Simulation summary

When an In atom (neighbours O at 2.03, 2.03, 2.09 and 2.41 Å; nearest metal In at 2.83 Å; 3.02 Å from the defect) at an O vacancy holding one H (charge 0; as H on metal; the missing O was bonded to 1 In, 1 Ga and 1 Zn; nearest metals Zn at 1.4 Å, Ga at 2.0 Å, In at 3.0 Å, In at 3.2 Å and Ga at 3.3 Å) in melt-quenched amorphous InGaZnO₄ (quench rate 270 K/ps) is calculated with r²SCAN (remark: not checked against measurements; a learned potential made the glass; it may ionize in a larger cell; this method's Ga and In couplings were 30 to 70% too small in two measured radicals; the isotropic part lacks core polarization; this form is never the stable one in HSE06), the ¹¹⁵In hyperfine tensor average (Axx + Ayy + Azz)/3 is 1268 MHz, the weakest principal hyperfine coupling to the indium-115 nucleus is 1216 MHz, the principal value of A(¹¹⁵In) with the second-largest magnitude is 1223 MHz and the principal ¹¹⁵In hyperfine coupling constant of greatest magnitude is 1367 MHz.